Simulation summary

According to r²SCAN+rVV10, a free-standing HfO2 slab (parent phase: monoclinic P21/c, orientation: (-101), cation layers: 8) (35 Å² surface cell with 3 O chemisorbed on each side of the slab in a peroxide configuration) (remark: not checked against measurements; rough) has a triplet energy relative to the singlet of 3.9 eV.